Calculated properties

## CBi2 (P2)
r²SCAN+rVV10 results
E_f: 0.02 eV atom⁻¹